{"formula": "orthorhombic CoNiRu6", "sg": "No. 65", "xc": "HSE06", "net spin moment [μB per atom]": 1.21}
{"formula": "orthorhombic Ru2TaVO8", "sg": "No. 44", "case": "biaxially strained by +2.4% in the (010) plane", "xc": "r2SCAN", "D(E) averaged from about 0.4 eV below to about 0.4 eV above E_F [states/eV per atom]": 0.430, "average in-plane stress (σ_xx + σ_yy)/2 (tensile > 0) [GPa]": 11.67}